DFT results

According to r2SCAN+rVV10, the reaction H(g) → H(surface) on clean GaAs(110) surface after uptake of 13.3 H atoms/nm² (surface unit cell of 1.35 nm²) (remark: this method missed its lab check on metals; a rebuilt layer, which a real surface needn't reach) has a mean ΔE_rxn from zero up to this coverage of -2.33 eV.
According to B2GP-PLYP-D3(BJ)//ωB97X-D3(BJ), the gas-phase dissociative ionization e⁻ + Zr(OMe)4(NCMe) → Zr(OMe)3(NCMe)⁺ + OCH3 + 2 e⁻ (NCMe: acetonitrile) (remark: not checked against measurements) has a thermodynamic threshold energy at 0 K of 8.74 eV.
At the DFT-r2SCAN level, Ni on Ga's site at the Ga core of the 30° Shockley partial in GaP (F-43m) (Burgers vector 1/6⟨112⟩, line along ⟨110⟩, glide plane (111), core structure: glide set, with its core atoms paired along the line, one defect per 15.4 Å of line) shows a dNN(Ni), bulk, q = -1 of 2.27 angstrom, a Löwdin partial charge of Ni in the bulk for the -1 charge state of 0.83 e and a Hirshfeld moment on the Ni atom in the bulk crystal (q = -1) of 1.23 μ_B.
At the HSE06 on r2SCAN geometries level, a Zn atom (bonded to 5 O; 3.44 Å from the defect) at an O vacancy (charge +2; the missing O was bonded to 1 In and 2 Ga; nearest metals Ga at 2.0 Å, In at 2.6 Å, Zn at 2.8 Å, Ga at 2.8 Å and Ga at 3.2 Å) in low-density amorphous InGaZnO4 (5.24 g/cm³) (remark: such values missed their lab check; a learned potential made the glass; includes a lasting rearrangement of the glass) shows an electric quadrupole interaction constant C_Q(⁶⁷Zn) of -14.2 MHz.
According to DFT-r2SCAN, the recoil ejection of SiF3 from the surface of H-passivated Si(110) (initially one H per top-layer Si) with HF added at a coverage of 2.4 nm⁻² (whole SiF3 group kicked along the outward surface normal, 1 Si–Si bond to the surface, group's Si atom 0.95 Å below the topmost atom, 1.25 nm² cell, 0 K) has a length of its Si-Si bond to the surface (before the kick) of 2.33 Å, a group-internal mean Si–F bond length, pre-kick of 1.59 angstrom and a net Bader charge on the group before the kick of -0.40 e.
At the harmonic transition-state theory on rev-vdW-DF2 level, the bond-breaking step (CH3)3CNH2* → CH3C(CH2)(CH3)NH2* + hydrogen adatom on rhodium (111) with a preadsorbed CH2CHCH2 density of 3.0 nm⁻² (1.01 nm² surface supercell) (remark: this method missed its lab check on clean surfaces' barriers; the layer rearranges into a higher form than its reference, and a lower one may exist; may be too fast, as any rise to the separated fragments isn't counted) shows a log10 k_fwd (s⁻¹) at 200 °C of 5.0, a log10 k_fwd (s⁻¹) at 300 °C of 6.3 and a log10 k_fwd (s⁻¹) at 400 °C of 7.2.
According to r2SCAN with HSE06 band edges, palladium in an interstitial position in ordered Ga0.125Al0.875N (Cm, no. 8) (ordered phase of the alloy) (remark: a lower state may be missing; not converged with the cell's size; such peaks were too low in GaN) has a vertical emission energy for radiative electron capture by the +1 state of 2.57 eV.
According to r2SCAN+rVV10//rev-vdW-DF2, the reaction SiCH3* → CH3* + Si* on Sc/Si-terminated ScSi(010) (axes c < a < b) (remark: the same calculation in rev-vdW-DF2 missed its lab check) has an ETS − EIS, with the adsorbed reactant as initial state of 0.60 eV.
According to rev-vdW-DF2, the reaction HfH(NH2)Cl* → HfHCl* + NH2* on Hf/N-terminated HfN(100) (remark: this method missed its lab check) has an ETS − EIS, with the adsorbed reactant as initial state of 1.21 eV.
At the r2SCAN+rVV10 level, Fe4/Pt(111) (unreacted on the surface) (remark: this method missed its lab check; includes a change of the slab's own moment) shows a flat-lying to heaped or upright conversion energy of 1.14 eV.
At the HISS level, zinc substituting for aluminum near the interface of amorphous Al2O3 on amorphous In3GaZn2O8 (0.3 Å from interface 1 in a-In3GaZn2O8, coordinated by 5 O) (remark: one site in one model; a metastable level in HSE06; the same calculation in HSE06 missed its lab check) shows a Fermi level above the amorphous In3GaZn2O8 VBM at which charge states 0 and -1 have equal formation energy of 1.56 eV.
According to r2SCAN+rVV10, the ligand transfer F* + SiCl(CH3)3 → Cl* + SiF(CH3)3, which hands Cl to a top Zn atom (originally bonded to 5 F) on ZnF2(110) surface (surface unit cell of 1.65 nm²) (remark: this method missed its lab check on barriers; a more strongly bound state lies off this path) has a max_(i<j) (Ej − Ei) along the reaction path, including desorption of 0.93 eV.